PET-MAD-S 1.6 (machine-learned potential) predicts that Mg2PCl [P3m1, #156] has an elastic stiffness constant C44 of 11.38 GPa, a ν_VRH of 0.326, a longitudinal wave speed c_L in a polycrystal of 6.085 km/s, a shear sound speed (polycrystalline) of 3.092 km/s and a Debye temperature from elastic constants of 371.1 K. MACE-MPA-0 (machine-learned potential) predicts that InGa2AlSb4 [R3m] (-3% uniaxial strain along [11-20], other dimensions held) has an E_strain of 7.621 meV atom⁻¹ and a uniaxial stress (+ tensile, − compressive) of -2.649 GPa. LDA predicts that Al2SeS [R3m, #160] has an elastic stiffness constant C13 of 11.34 GPa, an elastic stiffness constant C33 of 35.27 GPa and an elastic stiffness constant C44 of 8.51 GPa. HSE06@PBE gives a two-dimensional (2D) nanosheet of Ba2SnGeSe4 a calculated minimum direct energy gap of 0.660 eV.